Calculated properties

With HSE06 ΔSCF on r2SCAN+rVV10 geometries, we obtain for a surface Ga atom (bonded to 5 O; 4.1 Å below the adsorbate-free surface's top heavy atom) beside reacted GaMe3 (split into C2H6Ga (on O) and CH3 (on Ga)) on bare amorphous InGaZnO4 (coverage 0.86 per nm²) (remark: its lab check passed, but had no case like this; one small patch, and a learned potential made the glass; other products may be lower) a Ga 2p3/2 relative binding energy (substrate line set to zero) of 0.26 eV.